Simulation summary

When interstitial H near the interface of nitrided SiO2 on 4H-SiC(11-20) (3.8 Å into the 4H-SiC from interface 2, bonded to 1 C + 1 Si at charge +1, bonded to 3 Si at charge -1) is calculated with HISS (remark: one site in one model; a metastable level in HSE06; the same calculation in HSE06 missed its lab check), the Fermi level above the 4H-SiC VBM at which charge states +1 and 0 have equal formation energy is 2.86 eV and the Fermi level above the 4H-SiC VBM at which charge states 0 and -1 have equal formation energy is 1.46 eV.